{"compound": "Y2Rh3PtSi4", "space_group": "P4mm", "method": "r²SCAN", "mass per unit volume [g/cc]": 7.96, "energy relative to the most stable decomposition products [meV per atom]": 28, "atomization energy per atom [eV per atom]": 6.06, "total density of states (TDOS) at EF [per eV per atom]": 0.33}
{"compound": "Be₄ReN₅", "space_group": "No. 9", "method": "r²SCAN", "cell volume per atom [Å^3/atom]": 8.6}
{"compound": "AgFe₂Cl₈", "space_group": "No. 12", "method": "r²SCAN+U", "cell volume per atom [Å^3/atom]": 29.6}
{"compound": "ZnGeTeO6", "space_group": "P42nm", "method": "r²SCAN", "G [GPa]": 105, "Young's modulus (Y) [GPa]": 269}